| Crystal | Symmetry | Functional | Result |
|---|---|---|---|
| RbCoIrCl6 | C2, No. 5 | r2SCAN+U+rVV10 shifted to the HSE06 gap | E_onset (direct absorption, α = 1/μm) 3.58 eV; theoretical absorption edge offset above Eg 0.08 eV; E_onset (direct absorption, α = 10/μm) 4.06 eV; α_direct at λ = 589 nm 0.00 per μm; η_max of an ideal 0.5 μm thick solar cell (direct transitions only) 0.8 % |
| LaAuGe3 | I4mm | DFT (r2SCAN) | V/N 21 A^3/atom |
| Cr4Al11 | P-1 | DFT (r2SCAN) | average net Bader charge per Cr atom -0.95 e; average net Bader charge per Al atom 0.34 e |
| Ba2SrWO6 | Pn-3, No. 201 | DFT (r2SCAN) | ΔEf -3.0 eV atom⁻¹ |